Computed values

Calculations on HfNi2BaO6 (R-3c) with r²SCAN yield a net magnetic moment μ of 0.2 μ_B/atom.
With HSE06, we obtain for HgZn2Te3 (Cm) (Cm order) a ρ of 6.374 g/cm³, an average distance from each atom to its closest neighbor of 2.686 Å, a cell length a of 7.692 Å, a b-axis lattice constant of 13.33 Å, a unit-cell parameter c of 7.696 Å and a conventional unit-cell parameter β of 109.5 degrees.